Calculated properties

Al3Si2 (Pmma) by DFT-PBEsol => bulk modulus 84 GPa
lithium scandium oxide LiSc2O3 (P63/mmc, no. 194) by DFT-r2SCAN => bulk modulus 115 GPa
Sr2Re2O9 (P4/nmm) by DFT-PBEsol => bulk modulus 33 GPa
KBiP2Se6 (P21, no. 4) by DFT-r2SCAN => bulk modulus 15 GPa
RuIn2 intermetallic (Fddd, no. 70) by r2SCAN+rVV10 => bulk modulus 137 GPa
hexagonal nickel selenide by DFT-r2SCAN => bulk modulus 96 GPa
Fe2Pd intermetallic (Immm, no. 71) by DFT-r2SCAN => bulk modulus 171 GPa
hafnium tungsten boride Hf2WB6 (R-3m, no. 166) by DFT-r2SCAN => bulk modulus 280 GPa